First-principles data

PBEsol on HSE06 geometries gives a Si-on-Ga substitution neighboring a Mn-on-Ga substitution in hexagonal gallium mononitride (charge 0, spin 5/2, about Cs symmetry, nucleus: Ga with 4 N at 1.90 to 2.03 Å, 3.17 Å from the atom with the most spin, mean of 2 alike) (remark: the isotropic part lacks core polarization) an A$_{iso}$(⁶⁹Ga) of 12.8 MHz and a ⁶⁹Ga anisotropic hyperfine parameter b (A∥ = a + 2b) of 0.65 MHz.

ωB97M-V/C-PCM//B3LYP-D4 gives H$_3$PO$_4$-assisted hydrolysis of the Si–N bond in the SiCN cluster model SiF$_3$-N(CH$_3$)SiH$_3$ in aqueous solution (3 additional explicit H₂O, etchant at 1 mol L⁻¹, associative reaction path) (remark: this method missed its lab check; the change with temperature is unreliable; ωB97M-V's Si-N barriers are far below those from measured etch rates) a log10 of the Eyring rate constant per bond (s⁻¹) at 80 °C and 1 M etchant of 4.3 and a log10 of the Eyring rate constant per bond (s⁻¹) at 160 °C and 1 M etchant of 3.9.

RPBE//rev-vdW-DF2 gives the reaction Cu(iPr-amd)* → Cu(CH3CH(CH2)NC(CH3)NCH(CH3)CH3)* + H* on Al-terminated θ-CuAl2(001) precovered with 5.5 C2H5 per nm² (1.83 nm² cell, iPr-amd: N,N'-diisopropylacetamidinate) (remark: the surface itself rearranges; the layer rearranges into a higher form than its reference, and a lower one may exist) a TS energy vs. gas-phase reactant of 3.04 eV and a transition-state destabilisation relative to the clean surface, both energies referenced to the gas (positive = less stable) of 4.32 eV.

r2SCAN+rVV10 predicts that the reaction SiH3* → SiH2* + H* (decomposition of an adsorbed fragment; the group's H moves to a surface C atom that is two bonds from its site) at two neighbouring top atoms (C-SiH3 and bare C) on otherwise H-terminated C(111) diamond surface (0.88 nm² surface cell) has a new H-C bond length in the product of 1.11 Å.

r2SCAN+rVV10 gives the ligand transfer O* + POCl3 → O-POCl2* + Cl*, which hands Cl to a top Mg atom (originally bonded to 5 O) on (100)-oriented MgO with a clean surface (surface unit cell of 1.41 nm²) (remark: not checked against measurements; a lower path may exist) a reaction barrier with respect to the path's starting point of 0.34 eV, a transition-state energy relative to the separated reactants of -0.38 eV, a transition-state energy relative to the final state, E$_{TS}$ − E$_{FS}$ of 1.36 eV and a largest cumulative energy rise between any state and a later one on the reaction pathway of 0.34 eV.

HSE06 predicts that Pt on Si's site in zinc-blende SiGe in F-43m (an ordered alloy, charge +1, spin 1/2, about C3v symmetry, nucleus: Ge with 4 Si at 2.40 Å, 6.01 Å from the atom with the most spin, mean of 3 alike) (remark: sensitive to the k-mesh; the isotropic part lacks core polarization) has a germanium-73 hyperfine tensor eigenvalue closest to zero of -5.18 MHz, a ⁷³Ge principal hyperfine coupling constant of intermediate magnitude of -5.36 MHz and a ⁷³Ge principal hyperfine coupling constant (largest in magnitude) of -10.6 MHz.

r2SCAN-D4/SMD//B3LYP-D4 with no outer waters and a literature proton hydration energy predicts that the aqueous equilibrium [MoO(OH)3(H2O)] + NO3⁻ + H⁺ ⇌ [MoO(NO3)(OH)2(H2O)2] (ligand, in any protonation state: nitrate) (remark: not checked against measurements, and ωB97M-V/SMD's mean absolute error on binding constants is 9.3 log units) has a log10 equilibrium constant (25 °C) of 0.1.

ωB97X-D3(BJ) predicts that the reactant complex of the gas-phase protolysis In(CH3O)2(CH3) + CH3OH → In(CH3O)3 + CH4 (singlet) has an entropy change from the isolated reactants at 298 K and 1 bar of -155.5 J/(mol K) and a Hirshfeld fragment charge (first reactant) of -0.14 e.

HSE06 gives Tc on Sn's site in rutile SnO2 in P42/mnm (charge +2, spin 1/2, about D2h symmetry, nucleus: O with 3 Sn at 2.04 to 2.07 Å, 5.67 Å from the atom with the most spin, mean of 4 alike) an isotropic ¹⁷O HFCC of -0.45 MHz, a ¹⁷O dipolar hyperfine coupling T (A∥ = a$_{iso}$ + 2T) of -0.20 MHz, a ¹⁷O quadrupole coupling constant of 6.67 MHz, a η of 0.13, a net spin within the atom's Voronoi cell of 0.001 electrons and a N$_p$↑ − N$_p$↓ in the atom's PAW sphere of 0.001 electrons.

HSE06 gives interstitial H near the interface of amorphous ZrO2 on amorphous Al2O3 (1.9 Å into the amorphous ZrO2 from interface 2, bonded to 1 O at charge +1, bonded to 2 Zr at charge -1, Fermi level at the VBM of amorphous ZrO2, against H2 molecules) (remark: one site in one model; the H stays a proton, with its electrons on the stack's own atoms; not checked against measurements) a formation energy, charge state 0 of 0.71 eV.

HSE06 gives a Zr-on-Hf substitution neighboring an In-on-Hf substitution in monoclinic hafnium dioxide in P2$_1$/c (charge +1, spin 1, about C1 symmetry, nucleus: O with 1 Zr at 2.04 Å and 2 Hf at 2.08 to 2.16 Å, 2.67 Å from the atom with the most spin) an isotropic ¹⁷O HFCC of -6.42 MHz, a ¹⁷O dipolar hyperfine coupling T (A∥ = a$_{iso}$ + 2T) of -6.89 MHz, a ¹⁷O quadrupole coupling constant of -1.51 MHz, a η of 0.52, a net spin within the atom's Voronoi cell of 0.079 electrons and a s contribution to the site's PAW-sphere spin magnetisation of 0.002 electrons.

r2SCAN-D4//ωB97X-D3(BJ) predicts that the gas-phase conversion of GaHF$_2$ to GaH$_2$F via protonolysis by H$_2$ with release of HF (remark: the same calculation in ωB97M-V missed its lab check on activation energies) has an activation enthalpy ΔH‡ at 298 K for the singlet pathway from isolated reactants of 90.2 kJ/mol.